PBEsol predicts that Cd2 Se3 Zn1 (I2_12_12_1) has a heat of formation of -0.49 eV atom⁻¹.
MACE-MPA-0 (machine-learned potential) gives CaNi3ZnAl (P2/m) a heat of formation of -0.36 eV atom⁻¹.
WC predicts that O6 Sn2 Zr1 (P-31m) (remark: doubtful: it includes the strain energy of another functional's geometry) has a heat of formation of -2.18 eV atom⁻¹.
PET-OMat-S+D3(BJ) (machine-learned potential) gives chromium diphosphide (P-6m2) a heat of formation of -0.39 eV atom⁻¹.
HSE06 predicts that CdCrF6 (R-3) has a heat of formation of -2.52 eV atom⁻¹.
PBEsol gives C4 Hf1 Si2 W1 (P3m1) a heat of formation of 0.10 eV atom⁻¹.
PBEsol gives HgGa2PbCl4 (C2/m) a heat of formation of -0.75 eV atom⁻¹.
HSE06 gives In2AlBAs4 (Amm2) (remark: doubtful: it includes the strain energy of another functional's geometry) a heat of formation of -0.15 eV atom⁻¹.
PBEsol gives LiCa4B3N6 (Im-3m) a heat of formation of -1.21 eV atom⁻¹.
optB88-vdW gives Mg1 P1 Pt1 (P-6m2) a heat of formation of -0.64 eV atom⁻¹.
r2SCAN gives B3N2P (I-4m2) a heat of formation of -0.59 eV atom⁻¹.
GAM gives Hf1 N4 Ti1 Zr2 (Pmm2) a heat of formation of -0.99 eV atom⁻¹.
r2SCAN gives Al3 Rh2 Ti1 (P4/mmm) a heat of formation of -0.91 eV atom⁻¹.
r2SCAN+D4 predicts that Al2 As1 Ga1 In1 P3 (Pm) has a heat of formation of -0.54 eV atom⁻¹.
r2SCAN+D3(BJ) gives BaMgIn2 (Fm-3m) a heat of formation of -0.33 eV atom⁻¹.
PBEsol gives Cl2 F2 K1 Ti1 (P4/mmm) a heat of formation of -2.54 eV atom⁻¹.